{"compound": "Cs2VTe2Se", "space_group": "C2/m", "method": "r2SCAN+rVV10", "electrons per atom (filled shells, Cs 5p)": 6.0, "band centre from the valence band top (filled shells, Cs 5p) [eV]": -8.49, "electrons per atom (filled shells, V 3d)": 3.8, "band centre from the valence band top (filled shells, V 3d) [eV]": -1.76, "electrons per atom (filled shells, Te 5s)": 1.8, "band centre from the valence band top (filled shells, Te 5s) [eV]": -10.24}